La₂GaAl₇ in P-4m2, tetragonal; DFT-r2SCAN; resistivity times mean free path along worst axis: 17.1 ×10⁻¹⁶ Ω m²
MgNbNi₂ in Fm-3m, cubic; DFT-r2SCAN; volume: 13.9 Å³/atom
Cu₂Ga₂Se₃S in C2, monoclinic; DFT-r2SCAN; hole mass (at 26° from the normal to the ab plane): 0.34 m_e; hole mass (along b): 0.85 m_e; hole mass (at 26° from a): 1.5 m_e
NbRhSn half-Heusler; DFT-r2SCAN; mean Bader charge (Nb): 1.30 e; mean Bader charge (Rh): -1.41 e; mean Bader charge (Sn): 0.11 e